First-principles data

1. NaEuAg2Cu2Ge4 in #21: r2SCAN meta-GGA (remark: doubtful) spin polarization ratio near the Fermi energy 31.47 %